{"compound": "Mn substituting for Al at the coincidence interface of IrAl(110) with Ta-terminated WC-type TaN(0001)", "system": "Γ = 1/1.14 atoms/nm², 9:16 interface supercell, twisted by 5.9°, TaN lattice strained -0.4% and -4.2%", "method": "RPBE", "remark": "the same calculation in r2SCAN missed its lab check; an idealized interface, with no sites tried inside the TaN; the conductor would break within itself first", "Rice-Wang change in the work of separation per solute atom (negative if embrittling) (solute on the TaN fracture surface) [eV]": 2.61}